* alpha-Al2O3 (#167), Si-for-Al substitution, total spin moment of 0 μB in the -1 charge state and 1 μB in the -2 charge state: HISS (remark: it has rearranged away from the named sites; this method missed its lab check) transition level ε(-/2-) measured from the VBM 8.47 eV, transition level ε(-/2-) measured down from the CBM 0.97 eV
* cubic ZnS, vacancy-Al pair (Vac_S–Al_Zn), most stable configuration of each charge state: r²SCAN (remark: the pair may not be bound; not checked against measurements) transition level ε(3+/+) measured from the VBM 0.54 eV, dε(+3/+1)/dP, referenced to the VBM -113 meV/GPa, pressure coefficient of E_C − ε(+3/+1) 171 meV/GPa
* rocksalt PbSe, As-for-Pb substitution: r2SCAN+rVV10 with HSE06 band edges + a hydrogenic model with r2SCAN's band mass (remark: spin-orbit coupling matters here, and is left out; this method missed its lab check) transition level ε(+/0) measured from the VBM 0.72 eV, transition level ε(+/0) measured down from the CBM 0.00 eV
* Al7BN8 (#8), Au-for-Al substitution, ordered alloy, Wyckoff position 4b, coordinated by 4 N at an average distance of 1.90 Å: r2SCAN with HSE06 band edges (remark: spin-orbit coupling matters here, and is left out; less sure for a partly filled d or f shell; the host's gap may be too narrow) transition level ε(2+/+) measured from the VBM 0.54 eV, transition level ε(2+/+) measured down from the CBM 4.55 eV, transition level ε(+/0) measured from the VBM 1.63 eV, transition level ε(+/0) measured down from the CBM 3.45 eV
* rhombohedral LiNbO3 (#161), Rh-for-Li substitution: r2SCAN with HSE06 band edges (remark: less sure for a partly filled d or f shell; an unsure finite-size correction; the host's gap is unsure) transition level ε(5+/4+) measured from the VBM 1.01 eV, transition level ε(5+/4+) measured down from the CBM 4.02 eV
* 1T-HfS2 (#164), Au-for-Hf substitution: r2SCAN+rVV10 with HSE06 band edges (remark: spin-orbit coupling matters here, and is left out; less sure for a partly filled d or f shell; a charge may not be stable) transition level ε(+/0) measured from the VBM 0.60 eV, transition level ε(+/0) measured down from the CBM 1.26 eV
* freestanding 1T-SnS2 monolayer with one Ni adatom: r2SCAN+rVV10 (remark: the adatom has sunk in, nearly as a split interstitial; such values missed their lab check) transition level ε(+/0) measured from the VBM 0.88 eV, transition level ε(+/0) measured down from the CBM 1.08 eV, absolute (+1/0) transition level (vacuum level = 0) -6.24 eV
* rhombohedral BaTiO3, Li-for-Ba substitution: DD-RSH-CAM (remark: this method missed its lab check) transition level ε(3+/+) measured from the VBM 1.47 eV, transition level ε(3+/+) measured down from the CBM 3.72 eV, transition level ε(+/-) measured from the VBM 1.53 eV, transition level ε(+/-) measured down from the CBM 3.66 eV
* rhombohedral YOF (#166), interstitial Cr atom: r2SCAN with HSE06 band edges (remark: a lower state may be missing; less sure for a partly filled d or f shell; the carriers may be the host's own; a charge may not be stable; the host's gap may be too narrow) transition level ε(0/-) measured from the VBM 6.16 eV, transition level ε(0/-) measured down from the CBM 0.48 eV, transition level ε(-/2-) measured from the VBM 6.27 eV, transition level ε(-/2-) measured down from the CBM 0.37 eV
* InAl3P4 (#215), Pd-for-In substitution, alloy with ordered site occupancies: HSE (remark: less sure for a partly filled d or f shell; the host's gap may be too narrow) transition level ε(+/0) measured from the VBM 0.37 eV, transition level ε(+/0) measured down from the CBM 2.03 eV, transition level ε(0/-) measured from the VBM 1.07 eV, transition level ε(0/-) measured down from the CBM 1.33 eV, transition level ε(-/2-) measured from the VBM 1.84 eV, transition level ε(-/2-) measured down from the CBM 0.56 eV
* β-Ga2O3, Pb-for-Ga substitution, Ga sublattice position coordinated by 6 O atoms, mean separation 2.00 Å, total spin magnetization 1 μB (charge state 0), 0 μB (charge state -1): DD-r2SCAN (remark: one charge is never the lowest (negative U)) transition level ε(0/-) measured from the VBM 4.02 eV, transition level ε(0/-) measured down from the CBM 1.52 eV
* Cu2O (Pn-3m), Cl on O's site next to Cl on O's site, in its lowest form at each charge: HSE (remark: not checked against measurements) transition level ε(+/0) measured from the VBM 0.98 eV, dε(+1/0)/dP, referenced to the VBM -112 meV/GPa, pressure coefficient of E_C − ε(+1/0) 136 meV/GPa